DFT results

| crystal | system | functional | result | lab value |
|---|---|---|---|---|
| filled skutterudite LaRu₄P₁₂ | substitutional Mn impurity at the Ru site, substitution level 1/8 | r2SCAN | density of states within about 0.4 eV of the Fermi level 0.138 states/eV per atom; spin polarisation near the Fermi level -25.16 %; net spin moment of the cell 2.312 μB; largest spin moment on one atom 2.393 μB | - |
| corundum-type In₂O₃ | - | PBE | calculated smallest direct gap 1.082 eV | In2O3 (Ia-3): band gap 2.6 eV |